At the PET-OMAD-S (machine-learned potential) level, Ca$_{6}$Sb$_{3}$Br$_{2}$Cl (P31m) shows an elastic constant C$_{44}$ of 3.67 GPa, a Hill-averaged Poisson ratio of 0.370, an aggregate compressional wave velocity V$_{P}$ of 3.563 km s⁻¹, a polycrystalline transverse sound velocity of 1.617 km s⁻¹ and a θ$_{D}$ from elastic constants of 167.4 K.

At the GGA-PBE level, LiNiO$_{6}$Br (P312) (keeping the LiNiO$_{6}$I lattice) shows an average nearest-neighbour interatomic distance of 1.902 Å.

At the GGA-PBEsol level, Li4SiO4 (Cmcm) (on the lattice of Li4GeO4) shows an average nearest-neighbour interatomic distance of 1.803 Å and an average distance from the Si site to its 4 nearest neighbors of 1.667 Å.

At the GFN1-xTB (tight binding) level, ZB InAs (+1.5% axial strain along [111] at fixed cross-section) shows a strain energy of 1.524 meV per atom and an axial stress under uniaxial loading (tensile positive) of 1.162 GPa.

According to revPBE+D3, InBNSb (R3m) (remark: doubtful: it includes the strain energy of another functional's geometry) has a formation energy of 0.1 eV per atom.

At the GGA-PBE level, rhombohedral LuYAl2O6 (R32, rhombohedral) (+2% biaxial (0001) strain at constant perpendicular cell length) shows an electron band mass of 0.44 mₑ.

At the mBJ level, rhombohedral Al$_{4}$C$_{3}$ (-1.2% [1$\bar{1}$00] uniaxial strain) shows a calculated band-gap energy of 1.8 eV. In the lab, unstrained Al4C3 (R-3m) shows a band gap of 3.0 eV (approximate value).

According to RPBE, RuNiAl$_{2}$ (P4/mmm) (-1% (110) biaxial strain) has a calculated band-gap energy of 0.0 eV.

At the SevenNet-l3i5 (machine-learned potential) level, Al2PAs (Ima2) shows a volume of 22 Å^3/atom.

According to SCAN, Cu$_{3}$PSb (Pmm2) (keeping the Cu$_{3}$PAs lattice) has a density of states within about 0.2 eV of the Fermi energy of 0.427 states/eV per atom.

At the GGA-PBE level, BaSnHf$_{2}$O$_{6}$ (Pmm2) shows an electron band mass of 0.87 mₑ.

At the GGA-PBEsol level, Ni$_{3}$Al$_{2}$ (P4/mmm) (+2.25% (001) biaxial strain) shows a net magnetization of 0.0 μB/atom.